DFT results

1. Ca₂GdBiO₆ (No. 146): r²SCAN + SOC orbital moments (spins along c, Gd) 0.016 μB, orbital moments (spins along a, Gd) 0.015 μB
2. Fe₂RhPt₂ (No. 12): r²SCAN + SOC orbital moments (spins along b, Fe) 0.076 μB, orbital moments (spins along b, Rh) 0.039 μB, orbital moments (spins along b, Pt) 0.086 μB, orbital moments (spins along [1 0 0.41], Fe) 0.093 μB, orbital moments (spins along [1 0 0.41], Rh) 0.039 μB, orbital moments (spins along [1 0 0.41], Pt) 0.096 μB
3. Co4Si (I4/m): r²SCAN + SOC orbital moments (spins along c, Si) -0.002 μB, orbital moments (spins along a, Si) -0.003 μB
4. Cu₆MnWSe₈ (No. 115): r²SCAN + SOC orbital moments (spins along c, Mn) 0.039 μB, orbital moments (spins along [110], Mn) 0.041 μB
5. TlCrGeCl₆ (No. 149): r²SCAN + SOC orbital moments (spins along [1 0 −0.03], Cr) -0.018 μB, orbital moments (spins along [120], Cr) -0.018 μB
6. MoFeAl (No. 107): r²SCAN + SOC orbital moments (spins along c, Fe) 0.044 μB, orbital moments (spins along [1 −1 0], Fe) 0.047 μB
7. Fe₃Pt₄Ga (No. 47): r²SCAN + SOC orbital moments (spins along b, Ga) -0.003 μB, orbital moments (spins along a, Ga) -0.001 μB
8. Fe2Al3 (I4/mmm): r²SCAN + SOC orbital moments (spins along [1 −1 0], Fe) 0.049 μB, orbital moments (spins along c, Fe) 0.041 μB
9. Ni₂Pt (No. 71): r²SCAN + SOC orbital moments (spins along c, Ni) 0.036 μB, orbital moments (spins along c, Pt) 0.109 μB, orbital moments (spins along a, Ni) -0.002 μB
10. TaVO₄ (No. 12): r²SCAN + SOC orbital moments (spins along [−0.32 −0.21 1], Ta) -0.005 μB, orbital moments (spins along [−0.32 −0.21 1], V) -0.042 μB, orbital moments (spins along [−0.02 1 0.03], Ta) -0.006 μB, orbital moments (spins along [−0.02 1 0.03], V) -0.048 μB
11. Fe₂NiPt₈ (No. 12): r²SCAN + SOC orbital moments (spins along [0.45 0 1], Fe) 0.075 μB, orbital moments (spins along [0.45 0 1], Ni) 0.025 μB, orbital moments (spins along b, Fe) 0.072 μB, orbital moments (spins along b, Ni) 0.023 μB
12. Sr₂NiRh₃ (No. 166): r²SCAN + SOC orbital moments (spins along [110], Ni) 0.038 μB, orbital moments (spins along [110], Rh) 0.023 μB, orbital moments (spins along [−1 1 −0.20], Ni) 0.044 μB, orbital moments (spins along [−1 1 −0.20], Rh) 0.023 μB
13. MgFeRuP₂ (No. 119): r²SCAN + SOC orbital moments (spins along [103], Fe) 0.013 μB, orbital moments (spins along b, Fe) 0.045 μB
14. FeCo₅Ni₂ (No. 139): r²SCAN + SOC orbital moments (spins along c, Fe) 0.051 μB, orbital moments (spins along a, Fe) 0.056 μB
15. MnCuSb2 (P-3m1): r²SCAN + SOC orbital moments (spins along c, Mn) 0.036 μB, orbital moments (spins along c, Sb) 0.008 μB, orbital moments (spins along a, Mn) 0.037 μB, orbital moments (spins along a, Sb) 0.005 μB
16. V₄Mn₅Si (No. 123): r²SCAN + SOC orbital moments (spins along c, Si) -0.003 μB, orbital moments (spins along a, Si) -0.001 μB
17. FeNi₉Sn₂ (No. 123): r²SCAN + SOC orbital moments (spins along c, Fe) 0.052 μB, orbital moments (spins along a, Fe) 0.050 μB
18. CaCr₂As₂ (No. 139): r²SCAN + SOC orbital moments (spins along c, Cr) -0.006 μB, orbital moments (spins along a, Cr) -0.011 μB
19. ordered Zr₁.₅Ti₀.₅Ga (No. 65): r²SCAN + SOC orbital moments (spins along a, Ti) -0.033 μB, orbital moments (spins along b, Ti) -0.033 μB
20. Sc2MnAl (P4/mmm): r²SCAN + SOC orbital moments (spins along c, Mn) 0.012 μB, orbital moments (spins along a, Mn) 0.011 μB
21. Sr₃Ca₅Mn₈O₂₄ (No. 123): r²SCAN + SOC orbital moments (spins along c, Mn) -0.015 μB, orbital moments (spins along a, Mn) -0.015 μB
22. V₆FeRh (No. 65): r²SCAN + SOC orbital moments (spins along c, Fe) 0.032 μB, orbital moments (spins along c, Rh) 0.015 μB, orbital moments (spins along b, Fe) 0.031 μB, orbital moments (spins along b, Rh) 0.015 μB
23. FePd9Cu2 (P4/mmm): r²SCAN + SOC orbital moments (spins along c, Fe) 0.063 μB, orbital moments (spins along a, Fe) 0.062 μB
24. Hf₃Co₈Ni (No. 160): r²SCAN + SOC orbital moments (spins along c, Ni) 0.029 μB, orbital moments (spins along a, Ni) 0.037 μB